First-principles data

Calculations on the (010) surface of barium zincate in No. 33 (11.0-Å-thick slab) with HSE06 hybrid DFT yield an ionization potential (IP) of 4.51 eV.

Calculations on the (11-20) surface of CrMgRbF$_{6}$ in No. 149 (10.5-Å-thick slab) with PBEsol+U yield an ionization potential (IP) of 7.10 eV.

Calculations on the (110) surface of NiTeO4 in Imma (8.5 Å film) with DFT (PBEsol) (remark: not the ground state; doubtful: the cell isn't fully relaxed) yield an ionization potential (IP) of 5.66 eV.

With r2SCAN meta-GGA, we obtain for the (11-20) surface of HgSnS$_{2}$ in No. 164 (3.6-Å-thick slab) an ionization potential (IP) of 5.15 eV.

Calculations on the (010) surface of double perovskite La$_{2}$LiSbO$_{6}$ (11.5-Å-thick slab) with DFT (PBEsol) yield an ionization potential (IP) of 5.78 eV.

Calculations on the (001) surface of InAs in P42/mnm (10.8 Å film) with HSE06 hybrid DFT yield an ionization potential (IP) of 5.20 eV. Experiment gives InAs (F-43m) an ionisation energy of 5.42 eV.

Calculations on the (110) surface of Hg2InSe in C2/m (7.8 Å film) with HSE06 hybrid DFT yield an ionization potential (IP) of 4.86 eV.

With HSE06 hybrid DFT, we obtain for the (110) surface of Gd2Ge2O7 in C2/m (11.1 Å film) an ionization potential (IP) of 7.38 eV.

Calculations on the (100) surface of HgCd$_{4}$S$_{4}$Se in No. 44 (8.3-Å-thick slab) with TM yield an ionization potential (IP) of 5.74 eV.

Calculations on the (11-20) surface of Zn$_{3}$CdMgTe$_{5}$ in No. 160 (6.6-Å-thick slab) with r2SCAN meta-GGA yield an ionization potential (IP) of 5.56 eV.

With HISS, we obtain for the (100) surface of ZnNa$_{2}$PH in No. 11 (17.9-Å-thick slab) an ionization potential (IP) of 2.65 eV.

Calculations on a (100) thin film of GaInN$_{2}$ (film thickness ca. 8 Å, Miller–Bravais indices {11-20} in the hexagonal parent, Sc substitution at the outermost In positions) with DFT (PBEsol) yield an ionization potential (IP) of 4.53 eV.

Calculations on the (100) surface of Al$_{4}$PAs$_{2}$Sb in No. 121 (14.4-Å-thick slab) with PBEsol+D3(BJ) yield an ionization potential (IP) of 5.05 eV.

With r2SCAN meta-GGA, we obtain for the (11-20) surface of CsYbS2 in R-3m (7.9 Å film) (remark: 4f levels left out) an ionization potential (IP) of 4.42 eV.

With r2SCAN meta-GGA, we obtain for the (11-20) surface of SnPbSSe in No. 160 (4.2-Å-thick slab) (remark: doubtful: the cells may differ in a second way, such as a distortion that only some of them made, so their differences needn't come from the stated change) an ionization potential (IP) of 4.77 eV.

With HISS+SOC, we obtain for an isolated sheet of Te$_{2}$O$_{3}$F$_{2}$ in No. 2 (1-layer-thick film) an ionization potential (IP) of 8.63 eV.